According to r²SCAN, AsCsMg4N2 in P4/mmm has a V/N of 20.0 Å³ per atom.

At the PBEsol+DMFT level, BaK2MnO8V2 in P-3m1 (-2% biaxial strain in the (11-20) plane) shows a long-time d-shell moment in the paramagnet (maximum over sites) of 4.752 μ_B and a max. instantaneous d moment of 4.779 μ_B.

At the MACE-MPA-0 (machine-learned potential) level, NiSi3TiZr in Amm2 shows a Hill shear modulus of 50.62 GPa, a Hill-averaged Young's modulus of 135.3 GPa, a VRH Poisson's ratio of 0.337, a v_L (polycrystal) of 6.338 km s⁻¹, an aggregate shear-wave velocity V_S of 3.146 km s⁻¹ and a Debye temperature Θ_D from the average sound velocity of 423.8 K.

At the OFR2 level, Pt3S3Se2Te in P3m1 (-3% biaxial strain in the (0001) plane, other dimensions held) shows an electronic density of states near the Fermi level (within about 0.2 eV) of 0.178 states/eV per atom.